Computed values

nitrogen solute at the Σ11[1-10](113) symmetrical tilt grain boundary in face-centered cubic copper, A = 0.85 nm² per solute by r2SCAN meta-GGA (remark: this method missed its lab check) -> E_seg at the most stable segregation site, relative to an interstitial site in bulk Cu (negative if bound) -0.61 eV
clean (-111)-oriented monoclinic HfO₂ surface, surface O atom (bonded to 2 Hf, and to In of the adsorbate; level with the adsorbate-free surface's top heavy atom) beside intact adsorbed InMe3, surface coverage 0.76 nm⁻² by r2SCAN on r2SCAN+rVV10 geometries -> ground-state partial charge on O from Bader analysis -1.28 e, O Bader charge (core-hole state, incl. hole charge) -0.78 e
dissociative (e, 2e) ionization of an isolated GeH₂(NH₃) molecule into free NH₃ and the loosely bound complex GeH₂⁺ by r2SCAN-D4//ωB97X-D3(BJ) (remark: not checked against measurements) -> minimum energy thermochemically required for the reaction at 0 K 9.92 eV
acid dissociation [RuO₂(OH)(H₂O)₂]⁺ ⇌ [RuO(OH)₄] + H⁺ in water by r2SCAN-D4/SMD//B3LYP-D4 with 12 explicit outer waters (remark: the same calculation in ωB97M-V/SMD missed its lab check; the method's mean absolute error on like measurements is 2.6 log units; a closed shell was kept, though an open one is lower; a structure keeps a stray imaginary mode) -> pK_a at 25 °C -1.4
single S-for-Si substitution in the terminating Si plane of NiSi₂(111) by rev-vdW-DF2 -> perpendicular height of sulfur measured from the outermost atoms of the clean surface 0.12 Å, off-site displacement of S 0.12 Å, distance from the sulfur atom to its nearest nickel neighbor 2.35 Å, distance from the sulfur atom to its nearest silicon neighbor 2.77 Å, S Bader charge -0.55 e, Δr_max (host atoms) 0.06 Å
Ru(0001) (clean surface), reaction [C4H7O]* + Hf(OtBu)4 → OtBu* + [C4H7O]Hf(OtBu)3* (Hf(OtBu)4 = tetrakis(tert-butoxo)hafnium) at a full inhibitor layer of butanal (bound by butanal → C4H7O* + ½ H2; 3.8 per nm²), lateral cell area 1.57 nm², under 10 Pa of gas by transition-state theory on rev-vdW-DF2//r2SCAN+rVV10 (remark: not checked against measurements; from a constrained structure, not a true saddle; the final products' energy is unknown; with estimated vibrations) -> log10 of the net turnover frequency in s⁻¹ at 150 °C, neglecting competing reactions -40.9, log10 of the net turnover frequency in s⁻¹ at 250 °C, neglecting competing reactions -34.1, log10 of the net turnover frequency in s⁻¹ at 350 °C, neglecting competing reactions -29.5
trimethylindium molecule adsorbed on the bare (110) surface of GaAs, adsorbed as the whole molecule, 0.74 per square nanometre by RPBE-D3//r2SCAN+rVV10 (remark: the same calculation in r2SCAN+rVV10 missed its lab check; partly dissociated, with a bond stretched by over 18%; at best metastable, as a reacted form is lower in r2SCAN+rVV10) -> energy of adsorption, negative when adsorption is favorable -1.14 eV
Cu(dmap)2 adsorbed on Al-terminated θ-CuAl2(001) precovered with 1.1 dmap per nm², 1.83 nm² cell, dmap: 1-dimethylamino-2-propoxide by rev-vdW-DF2 (remark: this method missed its lab check on clean surfaces; the surface itself rearranges) -> E_ad (negative = bound) -4.29 eV, ΔΔE_ads vs. clean surface (positive = weaker binding) 0.31 eV